DFT (r2SCAN) predicts that monoclinic In5RbS8 [C2/m] has an occupied S 3p band center relative to the valence band maximum of -1.86 eV.

hybrid DFT (HSE06) predicts that Ag3ClF5 [C2/m] has a theoretical band gap of 0.77 eV.

DFT (r2SCAN) predicts that tetragonal HgIr2Lu3 [P4/mmm] has a ⟨V_Bader⟩(Lu) of 14.0 Å^3, a ⟨V_Bader⟩(Ir) of 25.7 Å^3 and a ⟨V_Bader⟩(Hg) of 28.2 Å^3.

DFT (r2SCAN) predicts that iridium-193 Mössbauer spectra of monoclinic IrNi4Ti [C2/m] has an Ir isomer shift δ (vs. Ir metal) of 1.27 mm/s.

DFT (r2SCAN) predicts that orthorhombic InNi9La2 [Cmmm] has a spontaneous magnetization of 0.12 T and an electron spin polarisation at εF of -43 %.

r2SCAN+rVV10 gives monoclinic BeCeRbSe3 [P2_1/m] a Rb 4p orbital occupancy per atom of 6.0, an occupied Rb 4p band center relative to the valence band maximum of -11.74 eV, a Ce 5d orbital occupancy per atom of 1.7, a Ce 4f orbital occupancy per atom of 1.2, an occupied Ce 4f band center relative to the valence band maximum of -0.30 eV and a Se 4p orbital occupancy per atom of 4.7.

r2SCAN+rVV10 predicts that triclinic P15H [P-1] has a hole effective mass along a direction 16° from [1−10] of 0.37 m₀, an effective mass of holes at 9° to the ab-plane normal of 1.7 m₀ and a hole effective mass along a direction 9° from [110] of 2.6 m₀.

DFT (r2SCAN) predicts that Er3FeGe3 [Cmcm] has a shear modulus of 60.4 GPa, an elastic modulus (E) of 149 GPa, a Poisson's ratio of 0.23, a density of 9.01 g cm⁻³, a bulk modulus of elasticity of 91.3 GPa and a universal anisotropy of 0.15.

r2SCAN+rVV10 shifted to the HSE06 gap gives monoclinic NpSc2Cs2Te6 [C2/m] a long-wavelength index of refraction of 2.66, an electronic part of the relative permittivity (εel) of 7.09, a n at 589 nm of 2.97, a static electronic birefringence of 0.359, a birefringence at 589 nm of 0.578 and an absorption threshold for vertical transitions at α = 1 μm⁻¹ of 1.61 eV.

DFT (r2SCAN) predicts that orthorhombic IrRuHf2 [Cmcm] has a minimum Hf–Ir interatomic distance of 2.70 Å and a minimum Hf–Ru interatomic distance of 2.75 Å.

r2SCAN + SOC gives Li13P4N10Cl3 [Fm-3m] a valence-band spin splitting of 0.00 meV, a valence-band spin-splitting coefficient α of 0.00 eV Å, an energy separation of the spin-split conduction bands of 0.00 meV and a CB spin-splitting coefficient α of 0.00 eV Å.

r2SCAN+rVV10 gives monoclinic Cr5RbTe8 [C2/m] a volume scaling exponent of the magnetic moment of 0.37 and a bulk modulus of elasticity of 39.0 GPa.

DFT (r2SCAN) predicts that orthorhombic CeAsS [Pnma] has an elastic stiffness C11 of 129 GPa, an elastic stiffness C12 of 36.6 GPa, an elastic stiffness C13 of 26.3 GPa, an elastic stiffness C22 of 155 GPa, an elastic stiffness C23 of 52.5 GPa and an elastic stiffness C33 of 124 GPa.

r2SCAN+rVV10 gives rhombohedral YLaPSe [R3m] a width of the energy range where the principal components of Re ε differ in sign of 0.00 eV and an absorptive part ε2 of the interband dielectric function averaged from 800 to 2500 nm of 4.0.

hybrid DFT (HSE06) predicts that C7H6O3S [P21/c] has a theoretical band gap of 3.40 eV.

DFT (r2SCAN) gives cubic Ga12PdLu4 [Im-3m] an ωp of 3.46 eV, a square root of the mean-square Fermi velocity of 6.63 ×10⁵ m/s and an interconnect figure of merit ρλ of 29.8 ×10⁻¹⁶ Ω m².